Simulation summary

Compound & Symmetry & Functional & Result \\
\hline
MnNbS4 & C2/m & r²SCAN+rVV10 & spectral reflectance R(λ) at 450 nm 34 %; spectral reflectance R(λ) at 550 nm 39 %; spectral reflectance R(λ) at 633 nm 40 %; spectral reflectance R(λ) at 650 nm 40 % \\
orthorhombic K$_2$TiTeS$_2$ & Cmcm & r²SCAN+rVV10 shifted to the HSE06 gap & n$_∞$ 2.49; ion-clamped dielectric constant 6.22; refractive index n (λ = 589 nm) 3.22; long-wavelength refractive-index anisotropy 0.330; birefringence value (Δn) at λ = 589 nm 1.406; threshold energy for direct absorption of 1 per micrometer 1.94 eV \\
tetragonal MgZn$_2$F$_6$ & P4$_2$/mnm & r²SCAN shifted to the HSE06 gap & threshold energy for direct absorption of 1 per micrometer 7.94 eV; computed onset energy in excess of the band gap E$_g$ 0.97 eV; threshold energy for direct absorption of 10 per micrometer 8.72 eV; absorption coefficient at 589 nm from direct transitions 0.00 per μm; theoretical maximum power conversion efficiency of a 0.5 μm thick solar cell from direct absorption 0.0 % \\
tetragonal CaRhGa & P4/nmm & r²SCAN & V$_{zz}$(Ca) -1.33 ×10²¹ V/m²; Ca quadrupolar asymmetry parameter η$_Q$ 0.00; absolute value of eQV_zz/h at the calcium nucleus 1.31 MHz; highest ν$_{NQR}$(Ca) 0.281 MHz; V$_{zz}$(Rh) 6.95 ×10²¹ V/m²; Rh quadrupolar asymmetry parameter η$_Q$ 0.00 \\
LaMg15 & P-6m2 & r²SCAN & ε′(633 nm) -26; ε$_2$ at 633 nm 16 \\
orthorhombic CaAgSn$_2$ & Cmcm & r²SCAN & σ$_{abs}$/V for a small spherical nanoparticle in water at λ = 400–700 nm 13 μm²/μm³; σ$_{abs}$/V for a small spherical nanoparticle in water at λ = 700–1350 nm 5.9 μm²/μm³ \\
rhombohedral LiSnF$_3$ & R3m & r²SCAN & V$_{zz}$(F) 5.70 ×10²¹ V/m²; F quadrupolar asymmetry parameter η$_Q$ 0.13 \\
monoclinic VMo$_2$Te$_6$ & C2/m & r²SCAN+rVV10 & plasma energy ħω_p 1.55 eV; rms electron group velocity at E$_F$ 2.53 ×10⁵ m/s; ρ$_0$ × λ 58.2 ×10⁻¹⁶ Ω m²; smallest intraband plasma frequency 0.73 eV; max. plasma freq. 2.24 eV; resistivity × MFP along the best axis 29.1 ×10⁻¹⁶ Ω m² \\
rhombohedral Hf$_2$Co$_3$Zn & R-3m & r²SCAN & density of states at the Fermi energy including spin-orbit interaction 0.79 per eV per atom; E$_{coh}$ (SOC) 4.81 eV per atom \\
monoclinic K$_4$BeF$_6$ & Cc & r²SCAN & occupation n_3p per K atom 6.0; mean energy of the filled potassium 3p states measured from the valence band edge -10.24 eV; occupation n_2p per F atom 5.8; mean energy of the filled fluorine 2p states measured from the valence band edge -1.52 eV \\
orthorhombic Am$_2$Ti$_2$O$_7$ & Cmc2$_1$ & r²SCAN & formation energy -3.36 eV per atom \\
orthorhombic V$_3$Ag & Cmmm & r²SCAN & net magnetization 0.00 μB per atom \\
rhombohedral BaSrRhCu & R3m & r²SCAN+rVV10 & V$_{zz}$(Ba) -7.54 ×10²¹ V/m²; Ba quadrupolar asymmetry parameter η$_Q$ 0.00; absolute value of eQV_zz/h at the barium nucleus 43.0 MHz; highest ν$_{NQR}$(Ba) 21.5 MHz; V$_{zz}$(Sr) -1.59 ×10²¹ V/m²; Sr quadrupolar asymmetry parameter η$_Q$ 0.00 \\
orthorhombic ScZnAl$_2$ & Ama2 & r²SCAN & formation energy -0.40 eV per atom \\
tetragonal VCo$_8$ & I4/mmm & r²SCAN & formation energy 0.01 eV per atom \\
tetragonal MgAg$_6$In & P4/mmm & r²SCAN & imaginary part of the interband dielectric function at 0.5 eV 90; imaginary part of the interband dielectric function at 0.75 eV 37; imaginary part of the interband dielectric function at 1 eV 14; imaginary part of the interband dielectric function at 1.25 eV 6.7; imaginary part of the interband dielectric function at 1.5 eV 4.5; imaginary part of the interband dielectric function at 2 eV 7.4 \\
orthorhombic Ca$_2$IrZn & Amm2 & r²SCAN & density of states at the Fermi energy 0.39 per eV per atom \\
monoclinic Sc$_5$CCl$_8$ & C2/m & r²SCAN & unscreened Drude plasma energy 1.92 eV; minimum Drude plasma frequency over polarization directions 0.29 eV; lowest plasmon energy 1.63 eV; photon-energy span of the clear window above the plasmon 0.14 eV; solar-weighted absorptance of an optically thick sample 73 %; visible transmittance T$_{vis}$ at a film thickness of 10 nm 60 % \\
Ca2Rh2In & Immm & r²SCAN & C44 19.3 GPa; C55 37.5 GPa; C66 40.2 GPa \\
CsCuScCl5 & C2/c & r²SCAN+rVV10 & computed E$_g$ 1.68 eV \\
Ca2Cu4Al5 & Fmmm & r²SCAN & spectral extent of optical hyperbolicity 0.00 eV; mean interband ε″ (800–2500 nm) 38 \\
RbPuTe2 & P63/mmc & r²SCAN+rVV10 & conduction-band effective mass 9.80 mₑ \\
triclinic Rb$_2$SiP$_4$O$_{13}$ & P-1 & r²SCAN shifted to the HSE06 gap & threshold energy for direct absorption of 1 per micrometer 8.12 eV; computed onset energy in excess of the band gap E$_g$ 0.80 eV; threshold energy for direct absorption of 10 per micrometer 9.31 eV; absorption coefficient at 589 nm from direct transitions 0.00 per μm; theoretical maximum power conversion efficiency of a 0.5 μm thick solar cell from direct absorption 0.0 % \\
YMg2Ir & Cmcm & r²SCAN & yttrium 4d density of states at the Fermi energy per eV per yttrium atom 0.85; iridium 5d density of states at the Fermi energy per eV per iridium atom 0.45 \\
HfTi2NiPd3As4 & Pm & r²SCAN & plasma energy ħω_p 0.90 eV; rms electron group velocity at E$_F$ 1.55 ×10⁵ m/s; ρ$_0$ × λ 104 ×10⁻¹⁶ Ω m²; smallest intraband plasma frequency 0.76 eV; max. plasma freq. 0.98 eV; resistivity × MFP along the best axis 84.8 ×10⁻¹⁶ Ω m² \\
rhombohedral KAcO$_2$ & R-3m & r²SCAN & conduction-band effective mass 0.40 mₑ \\
cubic Ba$_2$NdRuO$_6$ & Fm-3m & r²SCAN & conduction-band effective mass 0.82 mₑ \\
monoclinic C$_7$H$_2$Br$_2$FN & P2$_1$/c & r²SCAN+rVV10 shifted to the HSE06 gap & threshold energy for direct absorption of 1 per micrometer 4.16 eV; computed onset energy in excess of the band gap E$_g$ 0.01 eV; threshold energy for direct absorption of 10 per micrometer 4.36 eV; absorption coefficient at 589 nm from direct transitions 0.00 per μm; theoretical maximum power conversion efficiency of a 0.5 μm thick solar cell from direct absorption 0.0 % \\
KNaPtH6 & P312 & r²SCAN & n-type DOS effective mass 2.5 mₑ; electron effective density of states (Nc) at room temperature 9.9e+19 cm^-3; energy distance from the lowest conduction band to the next 0.85 eV; m$_h$ 1.9 mₑ; m$_h$* (DOS) 2.7 mₑ; effective density of states in the valence band at room temperature 1.1e+20 cm^-3 \\
cubic LiGdPdSn & F-43m & r²SCAN & mean Bader charge on lithium atoms 0.84 e; mean Bader charge on gadolinium atoms 1.39 e; mean Bader charge on palladium atoms -1.31 e; mean Bader charge on tin atoms -0.92 e \\
tetragonal NaCr$_2$PaO$_8$ & I-4m2 & r²SCAN & formation energy -2.51 eV per atom \\
orthorhombic Pd$_2$PtCu$_3$ & Cmmm & r²SCAN & nearest-neighbour bond length d(Pd–Cu) 2.61 angstrom; nearest-neighbour bond length d(Pt–Cu) 2.61 angstrom \\